Simulation summary

With PBE, we obtain for GeSSc2Te3 (space group Imm2, orthorhombic) (remark: doubtful: it includes the strain energy of another functional's geometry) a mixing energy relative to GeSc2Te4 and GeSc2S4 in the I-4m2 structure of 62.59 meV atom⁻¹.